GGA-PBEsol gives hexagonal Li5 Pd1 (P-62m) a formation energy of -0.16 eV per atom.

DFT-LDA gives FePt (Amm2) a net spin moment of 1.63 μB per atom. In the lab, FePt (L1_0, P4/mmm) shows a saturation moment per atom of 1.7 μB (approximate value, magnetometry).

rMS-RPBEl gives orthorhombic Ag1 Ba1 Sb1 Sn1 (Cmcm) (lattice fixed to that of BaCuSnSb) a N(E) within ~0.2 eV of E_F of 0.341 states/eV per atom.

PET-OMAD-S (machine-learned potential) predicts that CaLaAlGaSi2 (C2/m) has a cell volume per atom of 21.8 Å³/atom.

evGW0@r2SCAN gives trigonal Br6 Pb1 Rb1 Tl1 (P312) (+0.75% equibiaxial strain in (11-20)) a theoretical band-gap energy of 3.64 eV.

r2SCAN meta-GGA gives trigonal C1 N3 Nb2 W2 (P3m1) an electrical resistivity at 300 K of 19.6 μΩ-cm.

GGA-PBEsol predicts that tetragonal Sc2 Se1 (P4/nmm) (lattice fixed to that of Sc2S) has a mean distance to the closest neighbouring atom of 2.653 Å and a mean distance d_avg of the 6 nearest atoms from the Se site of 2.684 Å.

r2SCAN meta-GGA gives tetragonal Ca1 Rh2 Sc1 (P4/mmm) (lattice fixed to that of CaYRh2) a mean distance to the closest neighbouring atom of 2.891 Å and a mean distance d_avg of the 8 nearest atoms from the Sc site of 2.821 Å.